Simulation summary

At the DFT-HSE06 level, ScAl3N4 (P3m1) shows a computed smallest valence-to-conduction band separation at the same k-point of 4.58 eV.
At the DFT-HSE06 level, (C2H6)(CH4)(HCl)2(PClF2) (P1) shows a computed smallest valence-to-conduction band separation at the same k-point of 6.89 eV.
According to DFT-HSE06, BaBiCuSe3 (Pnma) has a computed smallest valence-to-conduction band separation at the same k-point of 1.48 eV and a computed electronic band gap Eg with SOC included of 0.92 eV.
At the DFT-HSE06 level, Hg2 In1 Li1 S4 (I-42m) shows a computed smallest valence-to-conduction band separation at the same k-point of 1.77 eV, a computed electronic band gap Eg with SOC included of 1.76 eV, a ρ of 5.55 g/cm3 and an energy above the convex hull of competing phases of 2 meV atom⁻¹.